Simulation summary

Compound, Symmetry, System, Functional, Remark, Result
Fe2NiNO, I4mm, -, SevenNet-0 (machine-learned potential), -, volume 10 Å³ per atom
TiNbN2, C2/m, +0.75% strain applied along the [010] axis, AM05, -, "density of states within about 0.2 eV of the Fermi level 0.403 states/eV per atom; energy relative to the unstrained cell 0.655 meV/atom; uniaxial stress, positive in tension 2.942 GPa"
Y2GeSnO7, Cm, -, optB88-vdW, -, electron effective mass 0.46 electron masses
Pb2TiSnO6, Pmm2, -, GGA-PBE, -, longest distance from Sn to its first shell of neighbours 2.247 Å
LiWO3, Pm-3m, -, PET-OMat-S (machine-learned potential), -, lowest optical phonon at the zone centre (negative if imaginary) -183.7 cm⁻¹
potassium tetrafluorocuprate(II), Fmmm, -, DFT-LDA, not the ground state, formation energy -2.6 eV per atom
hexagonal nickel antimonide, -, (0001)-plane biaxial strain: +2%, PBEsol+SOC, -, density of states within about 0.2 eV of the Fermi level 0.574 states/eV per atom; mean Fermi velocity 5.480 10⁵ m/s
ZrSnO4, Cmmm, "(010) plane strained biaxially by -3%, remaining dimensions unchanged", GGA-PBE, -, theoretical smallest direct gap 2.701 eV
In3AlGa2P6, P31m, -, GFN1-xTB (tight binding), -, bulk modulus 71 GPa
ordered In0.5Ga0.5As, R3m, (0001)-plane biaxial strain: -3%, PET-OMAD-S+D3(BJ) (machine-learned potential), -, "energy relative to the unstrained cell 18.25 meV/atom; mean in-plane stress, positive in tension -4.082 GPa"
FeCo9, Amm2, -, PET-OMat-S (machine-learned potential), without LO-TO splitting, highest zone-center phonon 271 cm⁻¹
AuNi3In2, P-6m2, -, RPBE, -, volume 18 Å³ per atom
Ga4PbSi, R3m, -2% strain applied along the [0001] axis, GGA-PBEsol, -, theoretical band gap 0.0 eV
ZnGaAlO4, Imma, (001)-plane biaxial strain: -0.5%, PET-OMAD-S (machine-learned potential), -, volume 10 Å³ per atom
NaSb, P4/mmm, on the lattice of NaBi, GGA-PBE, -, density of states within about 0.2 eV of the Fermi level 0.431 states/eV per atom; mean Fermi velocity 9.308 10⁵ m/s
InGaSeTe, R3m, +1.5% biaxial strain in the (0001) plane, r²SCAN, -, theoretical smallest direct gap 0.468 eV